At the DFT-PBEsol level, carbon-site fluorine in Hf2TiCN2 (P3m1, trigonal) (1 in 4) shows an electronic DOS in a window of about ±0.4 eV centered on the Fermi energy of 0.334 states/eV per atom.

At the DFT-PBEsol level, YScInN3 (Imm2) shows an E_f of -1.21 eV per atom.

According to DFT-PBEsol, SnSi2Ge (Fmm2) has a S-wave velocity of the polycrystalline material of 2.808 km/s and a θD from the mean sound velocity of 317.6 K.

According to MACE-MPA-0 (machine-learned potential), the (10-10) surface of Pb6SeTe5 (P-3m1, trigonal) (3.9 Å film) has a surface energy of 0.33 J/m².

According to DFT-PBEsol, a neutral vacancy on the ruthenium sublattice (next to 1 Ge, 6 Ru and 6 Si) in ordered RuGe0.25Si0.75 (R3, rhombohedral) (32-atom cell, from the pure elements) has an E_form of 1.55 eV.

According to SevenNet-0 (machine-learned potential), the (11-20) surface of 6R-calcium digermanide (R-3m, rhombohedral) (4.0 Å film) has a surface energy of 0.60 J/m².

At the PET-OMat-S (machine-learned potential) level, CaIn2Si2 (P4mm, tetragonal) shows an E_f of 0.06 eV per atom.

According to DFT-PBEsol, a neutral Si vacancy (site 4 of 5) in SnSi5Ge6 (Cm) (36-atom cell, from the pure elements) has an E_form of 2.47 eV.

According to WC, a neutral oxygen interstitial defect in fcc lanthanum (36-atom cell) has an electronic DOS in a window of about ±0.4 eV centered on the Fermi energy of 1.593 states/eV per atom.

According to DFT-PBEsol, neutral tantalum on the scandium site in ScTaO4 (scandium tantalate) (Pc, monoclinic) (24-atom cell) has an average outward relaxation of the first-neighbor shell around the defect of -0.063 Å and a largest displacement of a host atom of 0.138 Å.

According to DFT-PBE, the (11-20) surface of CdZnSeTe (R3m, rhombohedral) (8.8 Å film) has an E_vac − E_CBM of 4.03 eV.

At the Stillinger-Weber (force field) level, Cd2HgS3 (P3m1, trigonal) shows an elastic constant C44 of 31.47 GPa, a Poisson's ratio (Hill) of 0.268, a longitudinal wave speed cL in a polycrystal of 4.359 km/s, a S-wave velocity of the polycrystalline material of 2.455 km/s and a θD from the mean sound velocity of 278.3 K.

At the DFT-r2SCAN level, BaSrZr2O6 (I-42m, tetragonal) (remark: doubtful) shows a direction-averaged hole mass mh (harmonic mean) of 2.304 m_e.

According to DFT-PBEsol, a neutral vacancy on the nitrogen sublattice (site 1 of 3) in Hf2Zr2CN3 (Imm2, orthorhombic) (32-atom cell) has an electronic DOS in a window of about ±0.4 eV centered on the Fermi energy of 0.296 states/eV per atom.

According to PBE+D3(BJ), a 2D slab of PtS2 (platinum disulfide) (P-3m1, trigonal) (1 layer) (remark: without LO-TO splitting) has a highest phonon wavenumber at q = 0 (without LO–TO splitting) of 330 cm^-1.

According to DFT-PBEsol, the (11-20) surface of WC-type niobium nitride (P-6m2, hexagonal) (7.3 Å film) has an electronic DOS in a window of about ±0.2 eV centered on the Fermi energy of 0.570 states/eV per atom.

At the AM05 level, Nb2CuAl (Pmmm) shows an electronic DOS in a window of about ±0.4 eV centered on the Fermi energy of 0.641 states/eV per atom.

According to HSE06@PBE, alpha-aluminium fluoride (R-3c, rhombohedral) has a calculated largest spacing between adjacent energy levels near the Fermi level of 10.29 eV and a calculated E_gap (HOMO-LUMO) of 10.29 eV. In experiments on it, the band gap is 11.0 eV (approximate value).

According to DFT-PBE, the (11-20) surface of L11 NiCu (7.4 Å film) has an electronic DOS in a window of about ±0.2 eV centered on the Fermi energy of 1.203 states/eV per atom.

According to DFT-r2SCAN, the (111) surface of α-lithium oxide (5.3 Å film) has an E_vac − E_CBM of 0.75 eV.

At the MACE-MPA-0+D3(BJ) (machine-learned potential) level, ordered Hg0.5Zn0.5S (R3m, rhombohedral) shows a volume per atom of 22.6 A^3/atom.

At the DFT-PBEsol level, Ge substituting for Al (next to 8 Al and 4 Ga) in GaAl3 (Cmmm) (1 in 24) shows a substitution energy E_sub of 0.32 eV.

At the DFT-PBE level, MgZn2O3 (Imm2, orthorhombic) shows a volume per atom of 12.3 A^3/atom.

At the DFT-PBE level, antimony-site tin in InGaAsSb (R3m, rhombohedral) (1 in 7) shows an electronic DOS in a window of about ±0.4 eV centered on the Fermi energy of 0.173 states/eV per atom.